Simulation summary

HfSiO4 [I41/amd], interstitial As | r2SCAN with HSE06 band edges (remark: a lower state may be missing; a charge may not be stable; an unsure finite-size correction; the carriers may be the host's own; the host's gap may be too narrow; the carriers probably lie mostly on the host's atoms) | transition level ε(3−/5−) measured from the VBM 7.10 eV | transition level ε(3−/5−) measured down from the CBM 0.14 eV
rutile TiO2 [P42/mnm], Hg on Ti's site, net spin 0 μB at charge 0 and 1 μB at charge -1, in a metastable form at charge -1 | DD-r2SCAN (remark: one charge is never the lowest (negative U); depends on the cell's size) | transition level ε(0/−) measured from the VBM 3.19 eV | transition level ε(0/−) measured down from the CBM 0.29 eV
α-aluminum oxide [R-3c], (Hf_Al–H_i) defect complex, total magnetic moment 1 μB for q = -1 and 0 μB for q = -2, metastable configuration at q = -1 | HSE | transition level ε(−/2−) measured from the VBM 6.85 eV | transition level ε(−/2−) measured down from the CBM 1.26 eV
rhombohedral LAO [R-3c], As_i defect | DD-RSH-CAM (remark: a lower state may be missing; r2SCAN misplaces the host's 4f levels; the host's gap may be too wide; this method missed its lab check) | transition level ε(3+/+) measured from the VBM 3.25 eV | transition level ε(3+/+) measured down from the CBM 3.17 eV | transition level ε(+/−) measured from the VBM 4.66 eV | transition level ε(+/−) measured down from the CBM 1.76 eV
Al8SbAs7 [F-43m], Ir_Al defect, ordered alloy, 16e site, 3 As + 1 Sb neighbours at a mean 2.49 Å | r2SCAN with HSE06 band edges (remark: spin-orbit coupling matters here, and is left out; less sure for a partly filled d or f shell; a charge may not be stable) | transition level ε(2+/+) measured from the VBM 0.26 eV | transition level ε(2+/+) measured down from the CBM 1.39 eV
InAl7N8 [Cm], Ir_In defect, alloy with ordered site occupancies | G₀W₀@r2SCAN + r2SCAN relaxation energies (remark: spin-orbit coupling matters here, and is left out; less sure for a partly filled d or f shell; the host's gap may be too narrow; not converged with the cell's size; not checked against measurements) | transition level ε(2+/+) measured from the VBM 1.78 eV
ferroelectric lithium tantalate [R3c], Ag_Ta defect | r2SCAN with HSE06 band edges (remark: less sure for a partly filled d or f shell; a charge may not be stable; the host's gap is unsure) | transition level ε(0/−) measured from the VBM 1.88 eV | transition level ε(0/−) measured down from the CBM 3.56 eV | transition level ε(−/2−) measured from the VBM 2.08 eV | transition level ε(−/2−) measured down from the CBM 3.36 eV
Ir interstitial in a-GeO2, energetically preferred site of each cell, arithmetic mean over cells | HSE06 on r2SCAN geometries (remark: not checked against measurements; a learned potential made the glass) | transition level ε(3+/2+) measured from the VBM 1.59 eV | transition level ε(2+/+) measured from the VBM 1.99 eV | transition level ε(+/0) measured from the VBM 3.31 eV | transition level ε(0/−) measured from the VBM 3.66 eV
zincblende zinc telluride, Sn_Zn defect, most stable geometry for each charge state | HSE (remark: not checked against measurements) | transition level ε(+/0) measured from the VBM 1.03 eV | dε(+1/0)/dP, referenced to the VBM 20 meV/GPa | pressure coefficient of the (+1/0) transition level relative to the conduction band, as depth below the CBM 89 meV/GPa
monoclinic hafnia, (V_Hf–V_O) defect complex, oxygen site having 3 hafnium neighbours, mean distance 2.08 Å, excess of spin-up over spin-down worth 1 μB at charge -1 and 0 μB at charge -2 | HISS (remark: one charge is never the lowest (negative U); this method missed its lab check) | transition level ε(−/2−) measured from the VBM 2.12 eV | transition level ε(−/2−) measured down from the CBM 4.46 eV
substitutional La on the Mo site in freestanding 2H-MoTe2 monolayer | r2SCAN+rVV10 + spin-orbit coupling (remark: such values missed their lab check) | transition level ε(0/−) measured from the VBM 0.49 eV | transition level ε(0/−) measured down from the CBM 0.55 eV | ε(0/-1) vs. vacuum -4.46 eV | transition level ε(−/2−) measured from the VBM 1.09 eV | transition level ε(−/2−) measured down from the CBM -0.05 eV | ε(-1/-2) vs. vacuum -3.85 eV
diamond-cubic germanium, Ir_Ge defect, most stable geometry for each charge state | HSE (remark: the spin is unsure) | transition level ε(0/−) measured from the VBM 0.52 eV | dε(0/-1)/dP, referenced to the VBM -1 meV/GPa | pressure coefficient of the (0/-1) transition level relative to the conduction band, as depth below the CBM 52 meV/GPa
α-quartz silica [P3_221], (Mg_Si–Li_i) defect complex, most stable geometry for each charge state | HSE (remark: the spin is unsure; not checked against measurements) | transition level ε(+/0) measured from the VBM 1.12 eV | dε(+1/0)/dP, referenced to the VBM 30 meV/GPa | pressure coefficient of the (+1/0) transition level relative to the conduction band, as depth below the CBM 75 meV/GPa
bixbyite indium(III) oxide, Co_In defect, on In bonded to 6 O at 2.18 Å on average, magnetization 1 μB per cell at charge +1 and 2 μB per cell at charge 0, not the lowest-energy form at charge 0 | HISS (remark: a lower electronic state was found; this method missed its lab check) | transition level ε(+/0) measured from the VBM 1.26 eV | transition level ε(+/0) measured down from the CBM 2.29 eV
PZT 50/50 [R3m], Au_Zr defect | HSE (remark: spin-orbit coupling matters here, and is left out; less sure for a partly filled d or f shell; the host's gap is unsure) | transition level ε(+/−) measured from the VBM 1.11 eV | transition level ε(+/−) measured down from the CBM 2.81 eV | transition level ε(−/3−) measured from the VBM 1.18 eV | transition level ε(−/3−) measured down from the CBM 2.74 eV
β-gallium(III) oxide [C2/m], (Li_Ga–V_O) defect complex, 3 Ga around the O site (mean 1.91 Å) and 6 O around the Ga site (mean 2.00 Å), M = 1 μ_B for charge -1, 0 μ_B for charge -2, charge -2 in its metastable form | HISS (remark: one charge is never the lowest (negative U); this method missed its lab check) | transition level ε(−/2−) measured from the VBM 4.28 eV | transition level ε(−/2−) measured down from the CBM 1.12 eV
HZO [Pc], N_i defect, total magnetic moment 1 μB for q = +4 and 0 μB for q = +3, metastable configuration at q = +4 | HSE (remark: one charge is never the lowest (negative U); the host itself traps this carrier about as well) | transition level ε(4+/3+) measured from the VBM 0.18 eV | transition level ε(4+/3+) measured down from the CBM 5.44 eV
anosovite-type tantalum(V) nitride, Sc_Ta defect, at the 4c position, 6 × N at ⟨d⟩ = 2.08 Å | DD-RSH-CAM (remark: less sure for a partly filled d or f shell) | transition level ε(3+/2+) measured from the VBM 0.90 eV | transition level ε(3+/2+) measured down from the CBM 1.41 eV | transition level ε(2+/2−) measured from the VBM 1.03 eV | transition level ε(2+/2−) measured down from the CBM 1.28 eV
4H-silicon carbide [P6_3mc], (B_C–V_Si) defect complex, on the C h site and the Si h site, net spin polarization 0 μB in the +1 charge state and 1 μB in the 0 charge state | r²SCAN (remark: one charge is never the lowest (negative U); the same atoms are lower as another defect; the spin is unsure; it has rearranged away from the named sites; this method missed its lab check) | transition level ε(+/0) measured from the VBM 1.82 eV | transition level ε(+/0) measured down from the CBM 0.78 eV
rhombohedral BTO, Pt_i defect | r2SCAN with HSE06 band edges (remark: not converged with the cell's size; a lower state may be missing; spin-orbit coupling matters here, and is left out; less sure for a partly filled d or f shell; an unsure finite-size correction; the carriers may be the host's own; a charge may not be stable; the host's gap is unsure) | transition level ε(5+/4+) measured from the VBM 0.33 eV | transition level ε(5+/4+) measured down from the CBM 3.63 eV
magnesium aluminate spinel, P_Mg defect | r2SCAN with HSE06 band edges (remark: the host's gap may be too narrow) | transition level ε(+/0) measured from the VBM 5.10 eV | transition level ε(+/0) measured down from the CBM 2.08 eV | transition level ε(0/−) measured from the VBM 5.69 eV | transition level ε(0/−) measured down from the CBM 1.49 eV
Ga3AlP4 [P-43m], Ag_Al defect, alloy with ordered site occupancies | DD-RSH-CAM (remark: not converged with the cell's size; less sure for a partly filled d or f shell; a charge may not be stable) | transition level ε(+/0) measured from the VBM 0.11 eV | transition level ε(+/0) measured down from the CBM 2.27 eV
Al4Sb3As [P-43m], interstitial K, an ordered alloy | HSE06 + a hydrogenic model with r2SCAN's band mass (remark: a lower state may be missing; spin-orbit coupling matters here, and is left out; this method missed its lab check) | transition level ε(+/0) measured from the VBM 1.40 eV | transition level ε(+/0) measured down from the CBM 0.02 eV
wurtzite gallium nitride [P6_3mc], (Al_Ga–Li_Ga) defect complex, total spin moment of 1 μB in the -1 charge state and 0 μB in the -2 charge state | HSE | transition level ε(−/2−) measured from the VBM 1.16 eV | transition level ε(−/2−) measured down from the CBM 2.05 eV
zincblende boron arsenide, H_i defect, total magnetic moment 1 μB for q = 0 and 0 μB for q = -1, metastable configuration at q = -1 | HISS (remark: this method missed its lab check) | transition level ε(0/−) measured from the VBM 1.79 eV | transition level ε(0/−) measured down from the CBM 0.36 eV
MgZnSe2 [P-4m2], Si_Se defect, alloy with ordered site occupancies | HSE (remark: the host's gap may be too narrow) | transition level ε(2+/0) measured from the VBM 1.10 eV | transition level ε(2+/0) measured down from the CBM 1.84 eV | transition level ε(0/−) measured from the VBM 1.81 eV | transition level ε(0/−) measured down from the CBM 1.14 eV
antiferroelectric PZO, N_i defect | r2SCAN with HSE06 band edges (remark: a lower state may be missing; the host's gap is unsure) | transition level ε(3+/0) measured from the VBM 1.24 eV | transition level ε(3+/0) measured down from the CBM 2.61 eV | transition level ε(0/−) measured from the VBM 1.71 eV | transition level ε(0/−) measured down from the CBM 2.15 eV
zircon (ZrSiO4), W_i defect | HSE (remark: a lower state may be missing; spin-orbit coupling matters here, and is left out; less sure for a partly filled d or f shell; the host's gap may be too narrow; this method missed its lab check) | transition level ε(5+/4+) measured from the VBM 2.54 eV | transition level ε(5+/4+) measured down from the CBM 3.91 eV | transition level ε(4+/3+) measured from the VBM 2.88 eV | transition level ε(4+/3+) measured down from the CBM 3.57 eV
monoclinic As2Se3 [P21/c], Rh on As's site, on the 4e site with 3 Se neighbours at a mean 2.42 Å | HSE (remark: less sure for a partly filled d or f shell; a charge may not be stable) | transition level ε(2+/0) measured from the VBM 0.09 eV | transition level ε(2+/0) measured down from the CBM 1.95 eV | transition level ε(−/2−) measured from the VBM 1.87 eV | transition level ε(−/2−) measured down from the CBM 0.17 eV | transition level ε(2−/4−) measured from the VBM 1.94 eV | transition level ε(2−/4−) measured down from the CBM 0.10 eV
cristobalite-like germanium diselenide [I-42d], Rh_Ge defect | r2SCAN+rVV10 with HSE06 band edges (remark: less sure for a partly filled d or f shell) | transition level ε(+/0) measured from the VBM 0.57 eV | transition level ε(+/0) measured down from the CBM 1.81 eV | transition level ε(0/−) measured from the VBM 1.10 eV | transition level ε(0/−) measured down from the CBM 1.27 eV | transition level ε(−/3−) measured from the VBM 1.93 eV | transition level ε(−/3−) measured down from the CBM 0.45 eV
Fe interstitial in hydrogenated amorphous silicon nitride (a-SiN:H, 20 at.% H), energetically preferred site of each cell, arithmetic mean over cells | DD-PBE0 on r2SCAN geometries (remark: not checked against measurements; the glass is a bond-switching model; the guest binds to a flaw of the glass in some cells) | transition level ε(3+/2+) measured from the VBM 0.10 eV
Al7BN8 [Cm], Ag_i defect, alloy with ordered site occupancies | DD-RSH-CAM (remark: a lower state may be missing; less sure for a partly filled d or f shell; a charge may not be stable; an unsure finite-size correction; this method missed its lab check) | transition level ε(5+/4+) measured from the VBM 0.02 eV | transition level ε(5+/4+) measured down from the CBM 5.87 eV